First-principles data

With r2SCAN+U+rVV10, we obtain for Fe2PdBr6Cl2 (P-3) a calculated band gap E_g of 1.11 eV.